Calculated properties

gaseous AlMe3(py), py: pyridine; PBE0-D3(BJ); dipole moment: 6.65 D; HOMO level: -6.53 eV; calculated HOMO/LUMO gap, ΔEH-L: 4.51 eV; ZPVE: 519.4 kJ/mol; standard molar entropy at 298 K: 470 J/(mol K); harmonic frequency of the mode with the highest IR intensity: 728 cm-1
Kr + Te system (two neutral atoms in free space), most stable electronic state found, plus sign indicates excess positive charge on the Te side; scalar-relativistic r2SCAN; dipole moment μ at an interatomic distance of 2.2 Å: -3.48 D; dipole moment μ at an interatomic distance of 2.4 Å: -3.15 D; dipole moment μ at an interatomic distance of 2.6 Å: -2.76 D; dipole moment μ at an interatomic distance of 2.8 Å: -1.49 D; dipole moment μ at an interatomic distance of 3 Å: -1.10 D; dipole moment μ at an interatomic distance of 3.25 Å: -0.71 D
gaseous Mg(CF3)Cl, name: chloro(trifluoromethyl)magnesium; ωB97M-V without VV10//ωB97X-D3(BJ); μ: 0.90 D
gaseous Ga(OH); PBE0-D3(BJ); dipole moment: 1.39 D; HOMO level: -7.16 eV; calculated HOMO/LUMO gap, ΔEH-L: 5.98 eV; ZPVE: 30.0 kJ/mol; standard molar entropy at 298 K: 247 J/(mol K); harmonic frequency of the mode with the highest IR intensity: 633 cm-1
gaseous Sc(MeCp)3, name: tris(methylcyclopentadienyl)scandium; ωB97M-V without VV10//ωB97X-D3(BJ); μ: 0.76 D
gaseous SnPhCl3; PBE0-D3(BJ); dipole moment: 4.34 D; HOMO level: -8.09 eV; calculated HOMO/LUMO gap, ΔEH-L: 6.09 eV; ZPVE: 247.6 kJ/mol; standard molar entropy at 298 K: 459 J/(mol K); harmonic frequency of the mode with the highest IR intensity: 384 cm-1
gaseous Hf(NH2)2, name: diamidohafnium; ωB97M-V without VV10//ωB97X-D3(BJ) (remark: the spin-orbit correction may lower a closed shell slightly too much); μ: 0.92 D
gaseous SiH(NH2), name: amidohydridosilicon; ωB97M-V without VV10//ωB97X-D3(BJ); μ: 1.87 D